PET-MAD-S 1.6 (machine-learned potential) run on C2HfN2Zr3 [C2] finished: mixing enthalpy with respect to I4/mmm HfZr3N4 and I4/mmm HfZr3C4 = -70.78 meV/atom